DFT results

Crystal & Symmetry & Theory & Mean Se-site bond distance (CN = 6) [Å] \\
\hline
Hf2Li6Se7 & C2/c & PBE & 2.700 \\
Sn2Ge3Se5 & C2/m & PBEsol & 2.863 \\
Pb3Sn2Se5 & C2/m & r2SCAN & 3.060 \\